{"formula": "YAsSe", "sg": "P4/nmm", "xc": "r2SCAN+rVV10", "net magnetization [μB per atom]": 0.00}
{"formula": "full-Heusler AuBiSr₂", "xc": "r²SCAN", "net magnetization [μB per atom]": 0.00}
{"formula": "antiperovskite AuORb₃", "sg": "Pm3̄m", "xc": "r²SCAN", "net magnetization [μB per atom]": 0.00}
{"formula": "Ca₂PbSnTe₄", "sg": "I4̄m2", "xc": "HSE06", "net magnetization [μB per atom]": 0.00}
{"formula": "CuSrZn₃", "sg": "Cmcm", "xc": "r²SCAN", "net magnetization [μB per atom]": 0.00}
{"formula": "LaPS", "sg": "Pnma", "xc": "HSE06", "net magnetization [μB per atom]": 0.00}
{"formula": "Nb2Se3", "sg": "P21/m", "xc": "PBEsol", "net magnetization [μB per atom]": 0.00}
{"formula": "HfZrO4", "sg": "P21/c", "xc": "r²SCAN", "net magnetization [μB per atom]": 0.00}
{"formula": "Ca₂N₈Si₅", "sg": "Cc", "xc": "r²SCAN", "net magnetization [μB per atom]": 0.00}
{"formula": "Bi2Ga4O9", "sg": "Pbam", "xc": "r2SCAN+rVV10", "net magnetization [μB per atom]": 0.00}
{"formula": "AlPSi", "sg": "R3m", "xc": "r²SCAN", "net magnetization [μB per atom]": 0.00}
{"formula": "Au₂CdLi", "sg": "I4̄m2", "xc": "r²SCAN", "net magnetization [μB per atom]": 0.00}
{"formula": "Li₃O₄V", "sg": "Pmn2₁", "xc": "r²SCAN", "net magnetization [μB per atom]": 0.00}
{"formula": "Ba₂GeRh", "sg": "P2₁/m", "xc": "r²SCAN", "net magnetization [μB per atom]": 0.00}
{"formula": "GdMgNi₄", "sg": "F4̄3m", "xc": "r²SCAN", "net magnetization [μB per atom]": 1.06}
{"formula": "sinoite (N₂OSi₂)", "xc": "r2SCAN+rVV10", "net magnetization [μB per atom]": 0.00}